Computed values

At the LAK on r2SCAN geometries level, a Ga atom (bonded to 4 O at 1.82 to 1.91 Å) in a-Ga2O3 (defect-free, quenched sample 8) (remark: such values missed their lab check; a learned potential made the glass) shows a ⁷¹Ga NMR quadrupolar coupling parameter C_Q of 25.5 MHz.
At the LAK on r2SCAN geometries level, a Ga atom (bonded to 4 O; 3.47 Å from the defect) at an O vacancy (charge 0; the missing O was bonded to 3 Ga; nearest metals Ga at 1.5 Å, Ga at 1.7 Å, Ga at 2.5 Å, Ga at 3.3 Å and Ga at 3.5 Å) in amorphous multicomponent oxide with In, Ga and Zn cations in a mole ratio of 1:4:1 (remark: such values missed their lab check; a learned potential made the glass) shows a ⁷¹Ga NMR quadrupolar coupling parameter C_Q of 13.2 MHz.
At the HSE06 on r2SCAN geometries level, a Ga atom (bonded to 4 O; 2.73 Å from the defect) at interstitial H (charge -1; as a hydroxyl; nearest metals Ga at 2.4 Å, Zn at 2.5 Å, Zn at 2.5 Å, Ga at 2.6 Å and Ga at 2.7 Å) in amorphous Ga-Zn oxide (Ga:Zn = 5:1) (remark: such values missed their lab check; a learned potential made the glass; metals trap two of the electrons; includes a lasting rearrangement of the glass) shows a ⁷¹Ga NMR quadrupolar coupling parameter C_Q of 15.0 MHz.
According to DFT-r2SCAN, a Ga atom (with a share of the trapped electrons; neighbours O at 1.90, 1.90 and 1.91 Å; nearest metal Ga at 2.39 Å; 2.25 Å from the defect) at an O vacancy holding one H (charge -1; as H on metal; the missing O was bonded to 3 Ga; nearest metals Ga at 1.9 Å, Ga at 2.2 Å, Ga at 2.5 Å, Ga at 2.5 Å and Ga at 2.9 Å) in a-In-Ga-O (cation ratio In:Ga = 1:2) (remark: such values missed their lab check; a learned potential made the glass; metals trap two of the electrons, and in HSE06 such forms are almost never as stable as charge +1; includes a lasting rearrangement of the glass) has a ⁷¹Ga NMR quadrupolar coupling parameter C_Q of -20.7 MHz and an EFG asymmetry parameter η of 0.33.